Computed values

Within r2SCAN, rhombohedral TcZr6ThPb8O24 (R3) (remark: the magnetic order is undecided) is found to have a net magnetization of 0.07 μ_B/atom.
trigonal ordered TaTe0.25S1.75 (P3m1) was studied in r2SCAN+rVV10, where its net magnetization equals 0.00 μ_B/atom.
tetragonal NiV (P4/mmm) was studied in OFR2, where its net magnetization equals 0.00 μ_B/atom.
triclinic Rb5Mn2O12 (P-1) was studied in r2SCAN, where its net magnetization equals 0.00 μ_B/atom.
Within r2SCAN, CrVN2 (P-6m2) is found to have a net magnetization of 0.00 μ_B/atom.
Within r2SCAN+U, triclinic Fe8MoO28P7 (P1) is found to have a net magnetization of 0.00 μ_B/atom.
WFe3B4 (Pm) was studied in r2SCAN, where its net magnetization equals 0.86 μ_B/atom.
triclinic Sn6RhAuBi4Y4O28 (P1) was studied in r2SCANh, where its net magnetization equals 0.00 μ_B/atom.
Within r2SCAN, tetragonal CuPt2Co (P4/mmm) is found to have a net magnetization of 0.67 μ_B/atom.
monoclinic InMo6Ta6Mg4GeC9 (C2/m) was studied in r2SCAN, where its net magnetization equals 0.00 μ_B/atom.
triclinic MoHg2Mg8CuTe12 (P1) was studied in r2SCAN+rVV10 (remark: the magnetic order is undecided), where its net magnetization equals 0.12 μ_B/atom.
Within r2SCAN, tetragonal Ga11ZnHf4 (P4mm) is found to have a net magnetization of 0.00 μ_B/atom.
Within r2SCAN, Zr35TaReAl17C18 (P3m1) (remark: the magnetic order is undecided) is found to have a net magnetization of 0.01 μ_B/atom.
Within r2SCAN, tetragonal Ta4C3N (I4/mmm) is found to have a net magnetization of 0.00 μ_B/atom.
Within r2SCAN, cubic AlCuMgLi (F-43m) is found to have a net magnetization of 0.00 μ_B/atom.
monoclinic Al7O9N (C2/m) was studied in r2SCAN, where its net magnetization equals 0.00 μ_B/atom.